At the harmonic transition-state theory on optB88-vdW//rev-vdW-DF2 level, the elementary step CH2CC* + O* → CHCC* + OH* on Rh(211) (remark: the same calculation in rev-vdW-DF2 missed its lab check on barriers) shows a base-10 logarithm of the per-site forward rate constant in s⁻¹ at 200 °C and unit coverages of 0.2, a base-10 logarithm of the per-site forward rate constant in s⁻¹ at 300 °C and unit coverages of 2.4, a base-10 logarithm of the per-site forward rate constant in s⁻¹ at 400 °C and unit coverages of 4.0 and a log10 of the backward rate constant in site⁻¹ s⁻¹ at 300 °C and unit coverages of 3.6.

At the r²SCAN+rVV10 level, lanthanum- and scandium-doped Pca2_1 HfO2 with the two dopants on 3.12% and 3.12% of the cation sites respectively and 1.56% of the O sites vacant for charge compensation (stress-free, one quasi-random Hf30LaScO63 cell, lowest unconstrained path found for polarization reversal in 32 formula units) shows a volume per cation at the transition state of 33.07 Å3 and a calculated band gap (at the transition state) of 3.99 eV.

At the scalar-relativistic PBE0 level, the isolated neutral Ar–Ru diatomic system (lowest electronic state found, relative to the separate atoms) (remark: not checked against measurements) shows an interaction potential at an internuclear distance of 0.6 Å of 821.8 eV, an interaction potential at an internuclear distance of 0.7 Å of 499.1 eV, an interaction potential at an internuclear distance of 0.8 Å of 302.2 eV, an interaction potential at an internuclear distance of 0.9 Å of 182.8 eV, an interaction potential at an internuclear distance of 1 Å of 114.2 eV and an interaction potential at an internuclear distance of 1.1 Å of 73.33 eV.

According to HSE06, O_i point defect near the interface of a-HfO2 on a-InGaZn4O7 (0.5 Å into the amorphous InGaZn4O7 from interface 1, bonded to 1 Ga + 1 Hf + 1 O at charge 0, bonded to 1 Ga + 1 Hf + 2 Zn at charge -2, Fermi level at the VBM of amorphous InGaZn4O7, against O2 molecules) (remark: one site in one model; not checked against measurements) has a defect formation energy in charge state 0 of 0.48 eV, a defect formation energy in charge state -1 of 2.68 eV and a defect formation energy in charge state -2 of 4.39 eV.

According to r²SCAN+rVV10, a shorted capacitor of wurtzite Al0.67Sc0.33N (0001) on Ti-ended TiN(111) and under Ru(0001) (8 cation planes thick, ordered alloy with zigzag chains of the rarer cation, rock-salt TiN and hcp Ru strained to fit the film, abrupt single-domain model, polarized toward the top interface, at the interface that the polarization points toward) (remark: not checked against measurements; the bottom electrode is strained by up to 5.6%) has a distance between the film's outermost cation plane and the first electrode plane of 2.39 Å, a corrugation of the electrode plane nearest the film of 0.28 Å, a QTAIM charge per unit area on the closer half of the electrode of -4.31 e/nm², an average Bader charge of the film's outermost N atoms of -2.19 e and a maximum height of the film's N atoms above its outermost cation plane of -0.43 Å.

According to PBEsol, P42/nmc tetragonal Hf0.5Zr0.5O2 containing 6.25% tin on the metal sites (clamped to the polar phase's (001) plane at -2% biaxial strain, in its own lowest orientation, one quasi-random Hf15Zr15Sn2O64 cell) (remark: not checked against measurements; the tetragonal cell is distorted, and is tetragonal only on average) has a minimum pseudocubic lattice parameter of 4.932 Å, a median of the three pseudocubic lattice parameters of 5.143 Å and a largest pseudocubic lattice parameter of 5.246 Å.

According to r²SCAN with spin–orbit coupling + Boltzmann transport with a constant mean free path, orthorhombic K3Au5In (Imma) (r2SCAN structure, axes a < c < b) (remark: not checked against measurements) has a [ρ(B) − ρ(0)]/ρ(0) (orbital, B ⊥ J, mean of three axes, Bλ = 100 T nm) of 3.6 %, a [ρ(B) − ρ(0)]/ρ(0) (orbital, B ⊥ J, mean of three axes, Bλ = 1000 T nm) of 82 %, an orbital LMR at B × MFP = 100 T nm (mean of three axes) of 2.2 % and an orbital LMR at B × MFP = 1000 T nm (mean of three axes) of 32 %.

According to r2SCAN, InGaZnO4 (R3m) containing 3.1×10²¹ cm⁻³ of Lu_In defects (25% of In sites) (crystal with Ga and Zn in separate layers, periodic array of neutral dopants, at the undoped r2SCAN lattice, no spin-orbit coupling) (remark: not checked against measurements) has an Ω_cell × rms electron–dopant matrix element Mkk′ for k and k′ 1.12 Å⁻¹ apart at 2.69 eV from the band edge of 11 eV Å³.

According to r2SCAN, an O atom (bonded to 2 Ga and 2 Zn; 3.57 Å from the defect) at interstitial H (charge +1; as a hydroxyl; nearest metals Zn at 2.7 Å, Zn at 2.7 Å, Zn at 2.7 Å, Zn at 3.5 Å and In at 3.8 Å) in low-density amorphous InGaZnO4 (5.24 g/cm³) (remark: not checked against measurements; a learned potential made the glass; without the cell's charged background, about 0.2 eV higher per unit of positive charge; with the core hole its sign may differ) has an initial-state oxygen 1s core-electron binding energy minus its mean value in the film without defects of -0.22 eV and an initial-state oxygen 1s core-electron binding energy minus that of the same atom without the defect of 0.15 eV.

At the r2SCAN level, an O atom (bonded to 2 In, 1 Ga and 1 Zn; 3.11 Å from the defect) at an O vacancy holding one H (charge -1; as H on metal; the missing O was bonded to 2 In and 2 Zn; nearest metals Zn at 2.0 Å, In at 2.3 Å, In at 2.4 Å, Ga at 2.5 Å and Zn at 2.6 Å) in a-InGaZnO (In:Ga:Zn = 3:1:1) (remark: not checked against measurements; a learned potential made the glass; it may ionize in a larger cell; metals trap two of the electrons, and in HSE06 such forms are almost never as stable as charge +1; without the cell's charged background, about 0.2 eV higher per unit of positive charge; with the core hole its sign may differ) shows an initial-state oxygen 1s core-electron binding energy minus its mean value in the film without defects of 0.26 eV and an initial-state oxygen 1s core-electron binding energy minus that of the same atom without the defect of 0.05 eV.

At the ωB97M-V//ωB97X-D3(BJ) level, gas-phase O⁺ formation via e⁻ + CdO → Cd + O⁺ + 2e⁻ (remark: not checked against measurements; unsure, as CCSD(T) disagrees; spin-contaminated; the neutral has a lower form) shows a thermodynamic threshold (T = 0 K) of 14.62 eV.

According to r²SCAN+rVV10//rev-vdW-DF2, the step Al(N(CH3)2)I2* → AlI2* + N(CH3)2* on the Al/Sc-terminated Al3Sc(111) surface (remark: the same calculation in rev-vdW-DF2 missed its lab check) has an intrinsic activation energy of the surface step, from the adsorbed reactant of 0.97 eV and a transition-state energy referenced to the vapor-phase reactant of -1.43 eV.

According to r2SCAN, Si on Zr's site next to interstitial H in monoclinic ZrO2 (P21/c) (charge +1, C1 symmetry, local vibrational mode: the 2nd highest of 6, a bend or wag of H across its bond to O) has a harmonic wavenumber ν̃ of 1082 1/cm and a harmonic vibrational frequency with ¹⁸O substituted for ¹⁶O at an O site 0.99 Å from the defect H atom of 1080 1/cm.

At the scalar-relativistic LDA level, the isolated neutral B–Co diatomic system (lowest electronic state found, spin-unrestricted) (remark: unlike r2SCAN's) shows a twice the total spin projection (2S_z) at 0.2 Å of 0.00, a twice the total spin projection (2S_z) at 0.4 Å of 0.00, a twice the total spin projection (2S_z) at 0.45 Å of 0.00, a twice the total spin projection (2S_z) at 0.5 Å of 0.00, a twice the total spin projection (2S_z) at 0.6 Å of 0.00 and a twice the total spin projection (2S_z) at 1.3 Å of 0.00.

At the PBE0-D3(BJ)/SMD//B3LYP-D4 with no outer waters level, the aqueous conversion of [Cu(C2H7NO)(H2O)4]²⁺ (octahedral, doublet, ligand bound by 1 alcohol OH and 1 amine N, protonated at coordinated alcohol O) to [Cu(C2H7NO)(H2O)4]²⁺ (square pyramidal, doublet, ligand bound by 1 amine N, protonated at alcohol O) (ligand, in any protonation state: ethanolamine) (remark: not checked against measurements) shows a Gibbs energy change under standard-state conditions at 25 °C of 24.2 kJ/mol.

According to r²SCAN with HSE06 band edges, a Mg_Zr center in zircon-type ZrSiO4 (remark: a further charge may be stable) has a highest stable charge state of 0.00 e and a minimum stable charge state of -2 e.

According to HSE06 (relaxed in HSE06) + transition-state theory with r²SCAN prefactors, the V_O-2H complex in a-InGaZnO with In:Ga:Zn = 1:1:2 (mean over sites) (remark: a learned potential made the glass; not checked against measurements; in r2SCAN it would probably ionise first at some sites) has a log10(k/s⁻¹) of the lowest-barrier metal-to-metal H hop at 100 °C, q = 0 of 1.3, a log10(k/s⁻¹) of the lowest-barrier metal-to-metal H hop at 250 °C, q = 0 of 4.8 and a log10(k/s⁻¹) of the lowest-barrier metal-to-metal H hop at 400 °C, q = 0 of 6.7.

At the ωB97M-V//ωB97X-D3(BJ) level, the gas-phase dissociative ionization e⁻ + Mg(OEt)2 → Mg(OEt) + OEt⁺ (rearranged) + 2 e⁻ (remark: not checked against measurements) shows a thermodynamic threshold (T = 0 K) of 10.30 eV.

At the r²SCAN+rVV10 level, sulfur-substituted Zn0.67Mg0.33O in the wurtzite structure at an anion-site concentration of 2.08% (stress-free, one quasi-random Zn32Mg16O47S cell) (remark: this method missed its lab check) shows a high-frequency dielectric constant perpendicular to the c axis of 3.71 and an extraordinary component of the high-frequency dielectric tensor, E ∥ c of 3.78.

According to ωB97M-V/SMD//B3LYP-D4, the aqueous cleavage of the Si-O bond of Si(C2H5)(OH)2-OSiH3 (a cluster model of a low-k film or a silane's monolayer) by HF with H3O⁺ (3 further explicit waters, etchant at 1 mol/L, its parts already together, associative path) (remark: this method missed its lab check) has a Gibbs free energy of activation ΔG‡ at 25 °C for the greatest climb from the reactants or any previously reached minimum of 63.4 kJ/mol and a decadic logarithm of the Eyring–Polanyi rate per bond in s⁻¹ at 25 °C with the pre-formed etchant complex at 1 mol dm⁻³ of 1.7.

According to TASK, an O vacancy near the interface of SiO2 on Si0.75Ge0.25(001) strained to Si (1.8 Å into the amorphous SiO2 from interface 1) (remark: one site in one model; shallow levels aren't counted) has a stable charge state for EF from EV to EC in Si0.75Ge0.25 of 0.00 e.

According to HISS, F-decorated O vacancy near the interface of amorphous HfO2 on amorphous In3GaZn2O8 (0.0 Å into the amorphous HfO2 from interface 2) (remark: one site in one model; shallow levels aren't counted) has an equilibrium charge state over the entire bandgap of amorphous In3GaZn2O8 of 1 e.

At the ωB97M-V//ωB97X-D3(BJ) level, the gas-phase dissociation phenol → Ph + OH (remark: not checked against measurements) shows a BDE at 0 K of 4.78 eV.

According to harmonic transition-state theory on rev-vdW-DF2, Ta(CO)2* dissociation to Ta(CO)* + CO* on Al3Ta(110)-Al (remark: this method missed its lab check on barriers) has a log10 of the rate constant of the forward reaction in s⁻¹ at 200 °C of -2.5, a log10 of the rate constant of the forward reaction in s⁻¹ at 300 °C of 0.2, a log10 of the rate constant of the forward reaction in s⁻¹ at 400 °C of 2.0 and a log10 of the backward rate constant in site⁻¹ s⁻¹ at 300 °C and unit coverages of 9.7.

According to r²SCAN+rVV10, HfCl4 adsorbed on hydroxylated wurtzite ZnO(0001), with 5.6 bridging OH per nm² (1.08 nm² cell) (remark: includes a rearrangement of the surface; the polar slab has an unscreened field) has a change in the cell's dipole moment on adsorption (positive if its positive end points outward) of -1.14 e Å and a ZPE correction to the adsorption energy of 0.10 eV.

According to r2SCAN, interstitial Ni at the P core of the 30° Shockley partial in cubic GaP (F-43m) (Burgers vector 1/6⟨112⟩, line along ⟨110⟩, glide plane (111), core structure: glide set, with its core atoms paired along the line, one defect per 15.4 Å of line) (remark: this method missed its lab check in Si; includes the potential of a charged line, which depends on the cell) has a defect–dislocation interaction energy, attraction counted as positive, Fermi energy 0.29 eV above the valence band edge of 0.70 eV and a defect–dislocation interaction energy, attraction counted as positive, Fermi energy 1 eV above the valence band edge of 0.96 eV.

According to RPBE//r²SCAN+rVV10, the reaction O-H* + MoO2Cl2 → O-MoO2Cl* + HCl (first ligand exchange) on Si0.5Ge0.5(100), with OH on each dimer's Si and H on its Ge, on alternate sides of the row (1.22 nm² cell) (remark: r2SCAN+rVV10 missed its lab check on barriers; one random arrangement of the alloy) has an activation energy with respect to the adsorbed reactant of 0.58 eV, a TS energy vs. separated reactants of 0.80 eV, a reverse barrier from the adsorbed products of 0.79 eV and a ΔE‡_overall, largest rise from any state to a subsequent one, desorption step included of 0.80 eV.

According to scalar-relativistic MP2, the isolated neutral As–Zr diatomic system (lowest electronic state found, head-on collision, by centre-of-mass energy) (remark: not checked against measurements) has a distance of closest approach at 1 eV of 1.818 Å, a distance of closest approach at 3 eV of 1.752 Å, a distance of closest approach at 10 eV of 1.609 Å, a distance of closest approach at 30 eV of 1.390 Å, a distance of closest approach at 100 eV of 1.110 Å and a distance of closest approach at 300 eV of 0.853 Å.

According to ωB97M-V/C-PCM//B3LYP-D4, the aqueous cleavage of the Sn-O bond of Sn(CH3)(OH)2-OSn(OH)2CH3 (a cluster model of a tin-oxo resist) by OH⁻ (3 further explicit waters, etchant at 1 mol/L, hydrolysis) (remark: this method missed its lab check; includes the metal's uptake of water; the metal may hold too few waters; forms with a further bridge, which can be much lower, were left out) has a free energy of the pre-reaction complex with respect to the isolated reactants at 25 °C of -77.1 kJ/mol and a relative Gibbs energy of the post-reaction complex (25 °C, separated reactants as zero) of -48.5 kJ/mol.

According to a collision-limit estimate on PBE0-D3(BJ), the gas-phase reaction [CoI2]2 → 2 CoI2 (remark: not checked against measurements; a ground state's spin is unsure; spin-orbit coupling is treated only roughly) has a log10 of the upper limit to the high-pressure-limit rate constant (s⁻¹) at 200 °C of 2.0, a log10 of the upper limit to the high-pressure-limit rate constant (s⁻¹) at 300 °C of 4.8 and a log10 of the upper limit to the high-pressure-limit rate constant (s⁻¹) at 400 °C of 6.7.

At the ωB97X-D3(BJ) level, gaseous NMe⁺ (doublet, rearranged, cation of: methylnitrogen) shows a Hirshfeld charge on N of 0.13 e and a Hirshfeld spin density on N of 0.77.

At the PBEsol ΔSCF on r²SCAN+rVV10 geometries level, a Cl atom (in Cl3H2Hf2O3; bonded to Hf; accepting an H bond from O; one of 3 alike) of the adsorbed product of the step Hf-O-H* + HfCl4 → Hf-O-HfCl3* + HCl (earlier: HfCl4 binds at O-H and loses Cl as HCl, then H2O replaces the grafted group's Cl with OH, releasing HCl (three times)) on α-cristobalite SiO2(101) with 4.9 single silanols per nm² (coverage 0.61 per nm²) (remark: not checked against measurements; the product may have lower forms) shows a chemical shift ΔEb of the chlorine 2p3/2 binding energy relative to chlorine bonded to hafnium in HfCl4 vapour of -1.43 eV.